| compound | space group | method | calculated energy gap [eV] |
|---|---|---|---|
| Si2N2O | Cmc21 | r²SCAN+D3(BJ)-ATM | 5.68 |